{"compound": "orthorhombic ScPdGa(001) surface", "space_group": "Pnma, #62", "system": "t_film = 11.2 Å", "method": "SOGGA", "average DOS within approximately ±0.2 eV of the Fermi level [states/eV per atom]": 0.812}